Calculated properties

| Crystal | Symmetry | Method | ΔE_f [eV/atom] | observed |
|---|---|---|---|---|
| aluminum phosphide (AlP) | P6_3mc | r²SCAN+rVV10 | -0.73 | AlP (zinc blende, F-43m): formation enthalpy -167 kJ/mol (298 K) |
| HfBeC | P6_3/mmc | r²SCAN | -0.60 | - |
| K2Pt2Ge | Immm | r²SCAN | -0.37 | - |
| nitrogen trifluoride (NF3) | P2_13 | rev-vdW-DF2 | -0.53 | - |
| AlNb3O6 | P6_322 | r²SCAN | -2.72 | - |
| Be2GeO4 | Pnnm | r²SCAN | -2.39 | - |
| tin monoxide (SnO) | R-3 | r²SCAN | -1.29 | SnO (P4/nmm): formation enthalpy -281 kJ/mol (298 K) |
| PtHfO4 | Pnma | r²SCAN | -2.07 | - |
| TcNi | Pmma | r²SCAN | -0.03 | - |
| LiSb2 | Fm-3m | r²SCAN+rVV10 | -0.19 | - |
| YGe2 | Cmcm | r²SCAN | -0.66 | - |
| Ti4SiN3 | P-3m1 | r²SCAN | -1.60 | - |